Computed values

Within DFT (r2SCAN), an O atom (bonded to 1 In and 2 Ga; 3.86 Å from the defect) at an O vacancy (charge +2; the missing O was bonded to 3 Ga; nearest metals Ga at 2.4 Å, Ga at 2.8 Å, Ga at 2.9 Å, Ga at 3.2 Å and Ga at 3.3 Å) in amorphous InGaZnO_x (In/Ga/Zn molar ratio 1/4/1) (remark: not checked against measurements; a learned potential made the glass; includes a lasting rearrangement of the glass; without the cell's charged background, about 0.2 eV higher per unit of positive charge; with the core hole its sign may differ) is found to have an O 1s BE shift (initial state only) vs. mean O BE of the defect-free film of -0.19 eV and an initial-state O 1s core-level binding energy shift relative to the same atom in the defect-free structure of 0.06 eV.
Within DFT (r2SCAN), an O atom (bonded to 4 In; 3.75 Å from the defect) at interstitial H (charge -1; as H on metal; nearest metals In at 1.9 Å, In at 2.0 Å, In at 2.9 Å, In at 3.3 Å and In at 3.4 Å) in amorphous In2O3 (remark: not checked against measurements; a learned potential made the glass; the structure isn't a minimum in HSE06; usually not the lowest form at this charge; without the cell's charged background, about 0.2 eV higher per unit of positive charge; with the core hole its sign may differ) is found to have an O 1s BE shift (initial state only) vs. mean O BE of the defect-free film of -0.34 eV and an initial-state O 1s core-level binding energy shift relative to the same atom in the defect-free structure of -0.19 eV.